Computed values

## Ti3HfO8 (space group No. 65)
PBEsol results
density: 5.744 g/cm3
average nearest-neighbour interatomic distance: 1.959 Å
lattice parameter a: 6.551 Å
lattice parameter b: 6.592 Å
c-axis length: 6.026 Å
average Hf-site bond length (6 nearest neighbors): 2.056 Å

## Sb2S2Te (space group No. 139)
r²SCAN results
density: 5.629 g/cm3
average nearest-neighbour interatomic distance: 2.856 Å
lattice parameter a: 4.504 Å
c-axis length: 12.66 Å
average Sb-site bond length (5 nearest neighbors): 2.828 Å

## Fe2GeO4 (space group Fd-3m)
r²SCAN results
density: 5.592 g/cm3
average nearest-neighbour interatomic distance: 1.877 Å
lattice parameter a: 8.387 Å
average Fe-site bond length (6 nearest neighbors): 2.116 Å
experiment: density = 5.51 g/cm³ (spinel, X-ray density, natural brunogeierite), a = 8.411 Å (spinel, normal spinel)

## BaHg (space group Pm-3m), -1% biaxial strain in the (001) plane
PBE results
density: 7.611 g/cm3
average nearest-neighbour interatomic distance: 3.632 Å
minimum distance from Hg to its nearest neighbors: 3.632 Å
distance from mercury to the furthest atom in its first coordination sphere: 3.632 Å
perpendicular strain ε⊥ along the (001) normal: 0.721 %

## NiAs-type CrSb, (10-10)-layered antiferromagnetic order
PBEsol results
density: 7.422 g/cm3
average nearest-neighbour interatomic distance: 2.689 Å
experiment: CrSb (hexagonal, P63/mmc): density = 7.11 g/cm³ (298 K)

## Cu3Ba2ScO7 (space group No. 47)
PBEsol results
density: 6.367 g/cm3
average nearest-neighbour interatomic distance: 2.041 Å
lattice parameter a: 3.721 Å
lattice parameter b: 3.817 Å
c-axis length: 11.43 Å
average Sc-site bond length (8 nearest neighbors): 2.287 Å

## CuAl (space group No. 227)
PBE results
density: 5.453 g/cm3
average nearest-neighbour interatomic distance: 2.691 Å
lattice parameter a: 7.612 Å
experiment: CuAl (body-centered orthorhombic): density = 5.13 g/cm³

## AgAuNi2 (space group No. 10)
PBEsol results
density: 12.74 g/cm3
average nearest-neighbour interatomic distance: 2.649 Å
lattice parameter a: 4.554 Å
lattice parameter b: 2.725 Å
c-axis length: 4.731 Å
conventional unit cell angle β: 110.4 deg

## NbScB4 (space group No. 191)
r²SCAN results
density: 5.267 g/cm3
average nearest-neighbour interatomic distance: 2.017 Å
lattice parameter a: 3.091 Å
c-axis length: 6.898 Å
average Sc-site bond length (12 nearest neighbors): 2.505 Å

## Pb3Pt4Si3 (space group No. 187)
PBE results
density: 10.98 g/cm3
average nearest-neighbour interatomic distance: 2.572 Å
lattice parameter a: 3.864 Å
c-axis length: 17.37 Å
d_avg (Pb site to first-shell neighbours): 2.979 Å

## Mo2Nb (space group No. 139)
PBE results
density: 9.556 g/cm3
average nearest-neighbour interatomic distance: 2.758 Å
lattice parameter a: 3.202 Å
c-axis length: 9.653 Å
average Nb-site bond length (8 nearest neighbors): 2.798 Å

## GaY2N3 (space group No. 156)
PBEsol results
density: 5.120 g/cm3
average nearest-neighbour interatomic distance: 2.103 Å
lattice parameter a: 3.607 Å
c-axis length: 16.67 Å
average Y-site bond length (4 nearest neighbors): 2.219 Å

## Nb5C6 (space group No. 193)
PBE results
density: 6.744 g/cm3
average nearest-neighbour interatomic distance: 2.211 Å
lattice parameter a: 5.507 Å
c-axis length: 10.06 Å
average C-site bond length (5 nearest neighbors): 2.215 Å

## HfTa2C3 (space group P21/m)
r²SCAN results
density: 13.85 g/cm3
average nearest-neighbour interatomic distance: 2.248 Å
lattice parameter a: 5.537 Å
lattice parameter b: 3.194 Å
c-axis length: 7.814 Å
conventional unit cell angle β: 90.04 deg

## zinc blende CuBr, +0.8% uniaxial strain parallel to [110]
PBEsol results
density: 5.449 g/cm3
average nearest-neighbour interatomic distance: 2.421 Å
minimum distance from Cu to its nearest neighbors: 2.421 Å
distance from copper to the furthest atom in its first coordination sphere: 2.422 Å
mean strain normal to the load axis: -0.314 %
experiment: unstrained CuBr (F-43m): density = 5 g/cm³

## Y4O4SeTe (space group No. 12)
PBE+D3(BJ) results
density: 5.782 g/cm3
lattice parameter a: 12.72 Å
lattice parameter b: 3.850 Å
conventional unit cell angle β: 107.3 deg
d_avg (Y site to first-shell neighbours): 2.216 Å